DFT results

According to Slack's formula on r²SCAN's elastic constants, BaTa2O6 (Pbam) has a κ_L (Slack, 300 K) of 5.4 W/(m K).

According to Meep, on r²SCAN, Nd6TbTe8 (Fm-3m) has a WGP extinction ratio at 365 nm of 12.8 dB and a TM transmittance of the wire-grid polarizer at 365 nm of 74 %.